Computed values

We ran r2SCAN on cubic double perovskite Sr2CrNbO6 (AFM, alternating (001) planes) (remark: doubtful) and found that its energy relative to the FM-initialized state is -37.30 meV per Cr atom.